Computed values

## hexagonal wurtzite ZnO(0001) surface hydroxylated with 5.6 bridge-bonded OH per nm², reaction O-ZnEt* + H2O → O-Zn(OH)* + C2H6 (co-reactant's ligand exchange; following O-H* + ZnEt2 → O-ZnEt* + C2H6; the grafted Zn is bonded to one O and one OH of the surface), 1.08 nm² cell
r²SCAN+rVV10 results
remark: the polar slab has an unscreened field
q_Bader of the reacting Zn atom at the TS: 1.19 e
q_Bader of the reacting C atom at the TS: -0.36 e
q_Bader of the reacting O atom at the TS: -1.24 e
q_Bader of the reacting H atom at the TS: 0.42 e